DFT results

r2SCAN meta-GGA gives corundum-type Mg4Ta2O9 (under biaxial strain of +1.2% in the (11-20) plane) a calculated minimum vertical band gap of 4.792 eV. optB88-vdW predicts that In2Al5BN8 (P3m1) (at 1.5 GPa) has a calculated minimum vertical band gap of 1.094 eV. GFN1-xTB (tight binding) gives W2MoS6 (Cm) (under biaxial strain of +2.4% in the (001) plane) a calculated minimum vertical band gap of 1.683 eV. HSE06 hybrid DFT predicts that RbCuTiN2 (P-4m2) (+1.6% biaxial strain in the (110) plane) has a calculated minimum vertical band gap of 2.195 eV. HSE06 hybrid DFT gives Sn2Si3C5 (P3m1) a calculated minimum vertical band gap of 2.876 eV. PBE0@PBE gives ordered Rb0.5Na0.5MgF3 (P4/mmm) a calculated minimum vertical band gap of 9.975 eV. PBE0@PBE predicts that MgSnO2 (P4mm) has a calculated minimum vertical band gap of 3.611 eV. DFT (PBEsol) predicts that Y3Sc2InN6 (Cm) (under biaxial strain of +1% in the (001) plane) has a calculated minimum vertical band gap of 0.565 eV.